DFT results

- a bilayer of α-In2Se3 (fourfold side down) on α-In2Se3 (fourfold side up) sliding from AcBbA BcCaB to AcBbA CaAbC stacking, under a vertical pressure of 0.5 GPa, sites lettered from the bottom, anions in capitals: HSE06-D3(BJ) on r2SCAN+rVV10 geometries (remark: not checked against measurements; a layer's own planes slip at some shifts, so it may keep its form only by symmetry) change in the electrostatic potential discontinuity, top-side minus bottom-side vacuum -1.2 mV, 2D ferroelectric polarization (half the magnitude of the out-of-plane dipole change per area on switching) 0.005 pC/m
- SiF2-Si bond cleavage on model Si(100) (edge of a Si10 cage, H caps, etchant: F⁻, solvent: water), 3 further explicit waters, etchant at 1 mol/L, associative path: PBE0-D3(BJ)/SMD//B3LYP-D4 (remark: this method missed its lab check) Δ‡G at 25 °C (greatest increase from the reactants or any preceding local minimum) 51.7 kJ mol⁻¹, log10 of the pseudo-first-order Eyring rate constant per bond in s⁻¹ at 25 °C and 1 mol/L etchant 3.7
- gaseous SiH2ClBr, name: bromochlorosilane: r2SCAN-D4//ωB97X-D3(BJ) AIE 10.52 eV
- Br-exchanged Si(100)-(2×1):H (one H per dimer atom) with 3.4 H per nm² converted to Br, reaction H(surface) + 1/2 Br2(g) → Br(surface) + 1/2 H2(g), 1.18 nm² cell: RPBE//r2SCAN+rVV10 (remark: r2SCAN+rVV10 missed its lab check on metals) average reaction energy from zero to this coverage -1.16 eV
- amorphous InGaZnO4, O atom (bonded to 1 Ga and 2 Zn; to 1 In, 1 Ga and 2 Zn without the defect; 3.03 Å from the defect) at interstitial H (charge -1; as H on metal; nearest metals Zn at 1.7 Å, Zn at 1.7 Å, Ga at 2.2 Å, In at 2.8 Å and In at 3.0 Å): LAK on r2SCAN geometries (remark: such values missed their lab check; a learned potential made the glass; usually not the lowest form at this charge; the sign means little, as η is near 1) ¹⁷O NMR quadrupolar coupling parameter C_Q 3.04 MHz
- the reaction CH3N(CH)CH3* → CH3N(C)CH3* + H* on Al/Ni-terminated NiAl(110): harmonic transition-state theory on rev-vdW-DF2 (remark: this method missed its lab check on barriers) log10 of the rate constant of the forward reaction in s⁻¹ at 200 °C 7.3, log10 of the rate constant of the forward reaction in s⁻¹ at 300 °C 8.7, log10 of the rate constant of the forward reaction in s⁻¹ at 400 °C 9.6, log10 of the reverse reaction rate per site in s⁻¹ at unit coverages and 300 °C 5.6
- gaseous SeEt2, name: diethylselenium: B2GP-PLYP-D3(BJ)//ωB97X-D3(BJ) IE_v 8.07 eV
- cubic boron arsenide, cobalt interstitial (Co_i), in the growth that favours it most, with chemical potentials relative to the elements of -1.16 eV for Co: r2SCAN with HSE06 band edges (remark: a lower state may be missing; not checked against measurements) E_f(q = +1, EF = E_VBM) 3.45 eV, E_f(q = 0, EF = E_VBM) 4.42 eV, E_f(q = -1, EF = E_VBM) 6.00 eV, defect formation energy with EF halfway between the VBM and CBM 4.36 eV
- Ti(C5H5)Cl3(ad) + Al(CH3)2(ad) → Ti(C5H5)Cl2(ad) + Al(CH3)2Cl(ad) on Al3Ti(110) (Al-terminated): harmonic transition-state theory on r2SCAN+rVV10//rev-vdW-DF2 (remark: the same calculation in rev-vdW-DF2 missed its lab check on barriers; may include the slab's own magnetism; a lower minimum lies just before the saddle; further bonds break past the saddle) lg(kf/s⁻¹) at 200 °C, site-normalised, unit coverages 11.4, lg(kf/s⁻¹) at 300 °C, site-normalised, unit coverages 11.4, lg(kf/s⁻¹) at 400 °C, site-normalised, unit coverages 11.3
- aqueous cleavage of the Si-O bond of Si(OH)3-OCH3 (a cluster model of deposited SiO2) by HF2⁻, 3 further explicit waters, etchant at 1 mol/L, associative path: ωB97M-V/C-PCM//B3LYP-D4 (remark: this method missed its lab check) ΔG of the product complex vs. separated reactants (25 °C) -3.2 kJ mol⁻¹
- isolated Zn⁰–Kr⁰ atom pair, lowest electronic state found, relative to the separate atoms: scalar-relativistic CCSD(T) (remark: not checked against measurements) pair potential V(r) at r = 1.4 Å 24.07 eV, pair potential V(r) at r = 1.5 Å 16.64 eV, pair potential V(r) at r = 1.6 Å 11.66 eV, pair potential V(r) at r = 1.8 Å 6.002 eV, pair potential V(r) at r = 2 Å 3.302 eV, pair potential V(r) at r = 2.2 Å 1.910 eV
- R3m-phase InGaZnO4 doped on the Ga site at B/(B + Ga) = 25 at.% (3.1×10²¹ B atoms/cm³), crystal with Ga and Zn in separate layers, periodic array of neutral dopants, at the undoped r2SCAN lattice, site symmetry 3m, no spin-orbit coupling: LAK on r2SCAN geometries (remark: not checked against measurements) number of delocalized host-band carriers per dopant atom 0.00